Calculated properties

crystal; symmetry; case; functional; remark; result
orthorhombic TiFe2Co2Au; Imm2, orthorhombic; biaxially strained by +1% in the (001) plane; r2SCAN; "doubtful; without LO-TO splitting"; highest zone-center phonon frequency 325 cm⁻¹
hexagonal V3Ag4; P6/mmm, hexagonal; at the lattice parameters of V3Pd4; PBEsol; -; density of states within about 0.2 eV of the Fermi level 0.821 states/eV per atom
monoclinic Fr3AtI2Br3Cl3; Cm, monoclinic; -; r2SCAN; -; formation energy -1.32 eV per atom
Mg3Y6Cu2Ni; Cmmm; -1% biaxial strain in the (010) plane; r2SCAN; -; "density of states within about 0.4 eV of the Fermi level 0.704 states/eV per atom; energy relative to the unstrained cell 1.211 meV/atom; mean in-plane stress, positive in tension -0.797 GPa"